First-principles data

DFT (r2SCAN) predicts that hexagonal C1 Sb1 Ti2 (space group P6_3/mmc) has a r2SCAN electron-phonon resistivity at 300 K in the lowest-resistivity direction of 22.47 μΩ·cm, a resistivity anisotropy ρ_max/ρ_min (r2SCAN) of 2.07, a ρph(77 K) from Ziman's formula with r2SCAN of 3.70 μΩ·cm, a temperature coefficient of the phonon-limited resistivity at 300 K in r2SCAN of 0.39 % per K, a Drude relaxation time at 300 K of 7.5 fs and a Drude plasma frequency calculated with r2SCAN of 4.89 eV.
the Bethe-Salpeter equation (on r²SCAN's bands) predicts that SrZnCl4 (space group I41/a) has a BSE-calculated electron–hole binding energy of the lowest-lying spin-singlet exciton of 0.922 eV, an energy offset ΔE of the lowest optically bright exciton from the lowest singlet state of 0.000 meV, a splitting between the lowest singlet and the first non-dark singlet of 0.000 meV, a total oscillator strength of the first bright excitonic transition of 3.57 per nm³, a polarization-maximized oscillator strength of the lowest bright excitonic transition of 5.4 per nm³ and a singlet–triplet energy gap ΔEST of 415.4 meV.
DFT-PBEsol gives trigonal Cu15 Li15 Mg6 Sb4 (space group P-3m1) a mean atomic volume of 15.6 Å³ per atom.
DFT (r2SCAN) predicts that tetragonal N2 Na1 V1 (space group P4/nmm) has a mean atomic volume of 12.6 Å³ per atom.